Within r2SCAN+rVV10, cerium-doped Hf$_{0.5}$Zr$_{0.5}$O$_2$ in the polar Pca2_1 phase, Ce on 6.25% of cation sites ((111) epitaxial film, biaxial strain of +1%, alloy modelled by one Hf$_{15}$Zr$_{15}$Ce$_2$O$_{64}$ SQS, spatially uniform switching where the spacer layers turn polar and the polar layers turn into spacers) (remark: another path to the same state is lower) is found to have a V‡ per cation site of 35.69 Å3 and a calculated electronic band gap (at the transition state) of 2.47 eV.
The reaction Hf(NO3)4 → Hf(NO3)3* + NO3* (with one of the surface's OH pulled off it and onto the Hf) on amorphous Ta$_2$O$_5$ with 4.7 OH/nm² (1.27 nm² surface unit cell) was studied in optB88-vdW//r2SCAN+rVV10 (remark: r2SCAN+rVV10 missed its lab check on barriers; one patch of a glass that a learned potential made; the slab has a lower form), where its surface reaction barrier starting from the adsorbed state equals 1.37 eV and its ΔE‡ relative to the separated reactants equals -1.06 eV.